{"formula": "monoclinic ordered MoS₀.₇₅Te₁.₂₅", "sg": "#6", "xc": "rev-vdW-DF2", "lattice constant a [Å]": 5.828, "lattice constant b [Å]": 3.389, "lattice constant c [Å]": 13.94}
{"formula": "orthorhombic TaTi₃Si₃Ge", "sg": "#25", "xc": "DFT (r2SCAN)", "lattice constant a [Å]": 3.586, "lattice constant b [Å]": 4.494, "lattice constant c [Å]": 7.518}
{"formula": "hexagonal YAgO₂", "sg": "#194", "case": "Cd_Ag defect, at a (0001) biaxial strain of +1.2% (ordered structure's axes), site fraction 1/8", "xc": "DFT (PBE)", "lattice constant a [Å]": 3.574, "lattice constant c [Å]": 12.48, "mean distance from the doped site to its 2 nearest neighbours [Å]": 2.195, "change in volume per atom [%]": 0.947}
{"formula": "MoVS4", "sg": "P-6m2", "case": "Nb substituting for V, 1 in 4", "xc": "PBE+D3(BJ)", "lattice constant a [Å]": 3.165, "lattice constant c [Å]": 11.86, "mean distance from the doped site to its 6 nearest neighbours [Å]": 2.424, "change in volume per atom [%]": 1.796}
{"formula": "monoclinic Li₂ZnGe₂O₆", "sg": "#3", "xc": "DFT (PBE)", "lattice constant a [Å]": 5.469, "lattice constant b [Å]": 6.080, "lattice constant c [Å]": 5.524, "density [g/cm³]": 3.315, "mean distance to the nearest neighbour [Å]": 1.815, "β of the conventional cell [°]": 119.1}
{"formula": "α-Si₃N₄", "case": "S_N defect (site 4 of 4), 1 of 16 replaced", "xc": "DFT (PBEsol)", "lattice constant a [Å]": 7.871, "lattice constant c [Å]": 5.689, "mean distance from the doped site to its 3 nearest neighbours [Å]": 2.178, "change in volume per atom [%]": 2.647}
{"formula": "monoclinic CsHSO₄", "case": "Rb_Cs defect, 1 of 4 replaced", "xc": "DFT (r2SCAN)", "lattice constant a [Å]": 8.104, "lattice constant b [Å]": 5.740, "lattice constant c [Å]": 10.93, "mean distance from the doped site to its 12 nearest neighbours [Å]": 3.233, "change in volume per atom [%]": -2.717}
{"formula": "wurtzite ZnO", "sg": "P63mc", "xc": "DFT (PBEsol)", "lattice constant a [Å]": 3.232, "lattice constant c [Å]": 5.217, "density [g/cm³]": 5.727, "mean distance to the nearest neighbour [Å]": 1.970, "shortest distance between two atoms [Å]": 1.970, "measured": "a = 3.25, c = 5.213 Å (wurtzite, 298 K), density = 5.68 g/cm³ (zincite, specific gravity)"}
{"formula": "orthorhombic AuInAsCl", "sg": "#31", "xc": "DFT (PBE)", "lattice constant a [Å]": 4.260, "lattice constant b [Å]": 9.115, "lattice constant c [Å]": 5.059, "density [g/cm³]": 7.137, "mean distance to the nearest neighbour [Å]": 2.508, "shortest distance between two atoms [Å]": 2.433}
{"formula": "trigonal NbMoSe₃Te", "sg": "#156", "case": "Sc_Nb defect, 1 of 4 replaced", "xc": "r2SCAN+rVV10", "lattice constant a [Å]": 3.460, "lattice constant c [Å]": 13.30, "mean distance from the doped site to its 6 nearest neighbours [Å]": 2.748, "change in volume per atom [%]": 1.466}
{"formula": "hexagonal ordered W₀.₅Mo₀.₅STe", "sg": "#187", "xc": "rev-vdW-DF2", "lattice constant a [Å]": 3.335, "lattice constant c [Å]": 13.29}
{"formula": "trigonal ordered InTe₀.₂₅Se₀.₅S₀.₂₅", "sg": "#156", "xc": "PBE+D3(BJ)", "lattice constant a [Å]": 4.057, "lattice constant c [Å]": 16.74}